First-principles data

HSE06 (relaxed in HSE06) gives V_O containing one H in a-InGaZnO$_4$ (avg. over sites) (remark: a learned potential made the glass; not checked against measurements; the RPA puts such levels lower in energy; leaves out sites that trap nothing, so probably too deep for the whole film; some of its traps are shallow in r2SCAN, and may ionise in a larger cell) a transition level below conduction band (+1/-1) of -0.77 eV and a transition level below conduction band (+1/-1, after any downhill hop at each charge) of -0.84 eV.